Calculated properties

r2SCAN+rVV10 gives Bi₄Au₃Y₃ (P3m1) a density of 9.77 g/cm³, an energy above competing phases of 128 meV/atom, a cohesive energy of 4.10 eV/atom and a states at Fermi level of 0.24 per eV per atom.
r2SCAN predicts that LiCoB4 (Pbam) has a density of 3.73 g/cm³, an energy above competing phases of 131 meV/atom, a cohesive energy of 5.33 eV/atom and a states at Fermi level of 0.32 per eV per atom.
r2SCAN predicts that ScCdCuTl₂Te₄ (Cm) has a density of 6.86 g/cm³, an energy above competing phases of 15 meV/atom and a cohesive energy of 3.14 eV/atom.
PBEsol gives V₂NaTe₄ (C2/m) a density of 6.10 g/cm³, an energy above competing phases of 2 meV/atom and a states at Fermi level of 0.55 per eV per atom.
r2SCAN+rVV10 gives Mg₃AsP (P3m1) a density of 2.95 g/cm³, an energy above competing phases of 28 meV/atom and a cohesive energy of 3.18 eV/atom.
r2SCAN+rVV10 predicts that K4Tl8La4SeS11 (Pm) has a density of 5.25 g/cm³, an energy above competing phases of 36 meV/atom and a cohesive energy of 4.10 eV/atom.
r2SCAN+rVV10 predicts that MnY₂Te₇ (Cmcm) has a density of 6.15 g/cm³, an energy above competing phases of 6 meV/atom, a cohesive energy of 3.94 eV/atom and a states at Fermi level of 0.15 per eV per atom.
r2SCAN gives Cu₂AgPSe₄ (I-4) a density of 5.51 g/cm³, an energy above competing phases of 38 meV/atom and a cohesive energy of 3.17 eV/atom.
r2SCAN gives AgTlGeTe₃ (P4/mcc) a density of 6.33 g/cm³, an energy above competing phases of 12 meV/atom and a cohesive energy of 2.77 eV/atom.
r2SCAN+rVV10 predicts that Sn₂AgPtZrTm (R3m) has a density of 9.83 g/cm³.
r2SCAN+rVV10 gives GaCuSb₂ (Pca2₁) a density of 6.69 g/cm³, an energy above competing phases of 157 meV/atom, a cohesive energy of 3.14 eV/atom and a states at Fermi level of 0.09 per eV per atom.
r2SCAN predicts that TaSn₃Nd₃PbO₁₄ (P2₁) has a density of 7.73 g/cm³ and an energy above competing phases of 100 meV/atom.
r2SCAN gives Al₄AuLi₃Te₈ (P-4) a density of 4.66 g/cm³ and a cohesive energy of 3.27 eV/atom.
Experimentally, AlF3 (R-3c) has a cohesive energy of 5.35 eV per atom (heats of formation). Experimentally, AlF3 (trigonal, R-3c) has a density of 3.1 g/cm³. r2SCAN gives pyrochlore AlF₃ a density of 2.50 g/cm³, an energy above competing phases of 20 meV/atom and a cohesive energy of 5.41 eV/atom.
r2SCAN+U predicts that MoCrO₃ (R3c) has a density of 6.00 g/cm³ and an energy above competing phases of 34 meV/atom.
In the lab, MoO2 (P21/c) shows a cohesive energy of 6 eV per atom (heat of atomization of crystalline solid). In the lab, MoO2 (rutile-type) shows a density of 6.47 g/cm³. r2SCAN gives MoO2 (I41/a) a density of 6.46 g/cm³, an energy above competing phases of -53 meV/atom, a cohesive energy of 5.88 eV/atom and a states at Fermi level of 0.19 per eV per atom.